DFT results

According to TM, Pt₂CoMn₉ in P3̄m1, No. 164 (remark: not the ground state; doubtful: it includes the strain energy of another functional's geometry) has an energy of mixing from Mn3Co and Mn3Pt in the Pm-3m structure of 13.79 meV/atom.